First-principles data

We ran DFT (r2SCAN) on tetragonal NbPt2Ni (I4/mmm, #139) (in the HfPt2Ni lattice) and found that its bulk modulus is 213 GPa.

We ran SevenNet-0+D3(BJ) (machine-learned potential) on SrLa2Se2F4 (I4/mmm) (on the lattice of SrLa2S2F4) and found that its bulk modulus is 96 GPa.

We ran SevenNet-l3i5 (machine-learned potential) on tetragonal MnRh2Cd4 (P4/mmm, #123) (in the MnRh2Ga4 lattice) and found that its bulk modulus is 185 GPa.

We ran PET-OMat-S (machine-learned potential) on Co2Al3 (P-3m1) and found that its bulk modulus is 136 GPa.

When rhombohedral Ta3Ru3Ga2 (R3m, #160) is calculated with PET-MAD-S 1.6 (machine-learned potential), the bulk modulus is 204 GPa.

When rhombohedral ordered GeS0.2Te0.8 (R-3m, #166) is calculated with MACE-MPA-0 (machine-learned potential), the bulk modulus is 52 GPa.

We ran DFT-PBEsol on MnFe3PtCo (Pmm2) (remark: doubtful) and found that its bulk modulus is 197 GPa.

When orthorhombic AgZn2GaS4 (Ama2, #40) is calculated with MACE-MPA-0 (machine-learned potential), the bulk modulus is 62 GPa.